We ran PET-OMAD-S (machine-learned potential) on a Sn dopant on a Ge site (Sn_Ge) in Ge1 Si7 (space group Pmm2) (1 in every 4 substituted) and found that its substitution energy is 0.48 eV. We ran PBE on a F dopant on an O site (F_O) (site 3 of 3) in O6 Si2 Ti1 (space group C2) (1 in every 24 substituted) and found that its substitution energy is 1.40 eV. We ran PET-OMat-S (machine-learned potential) on a Te dopant on a Se site (Te_Se) in a sheet of germanium(II) selenide (1 in every 18 substituted) and found that its substitution energy is 0.37 eV. When a Cd dopant on an Ag site (Cd_Ag) in silver aluminium diselenide (space group I212121) (doped at 1 in 8, biaxially strained by -1.5% in the (100) plane) is calculated with r2SCAN, the substitution energy is 0.84 eV.